Computed values

Task: estimate the PBE result for the (11-20) surface of CuCrAsBr (R3m) (3.7 Å film).
Answer: electron affinity 5.08 eV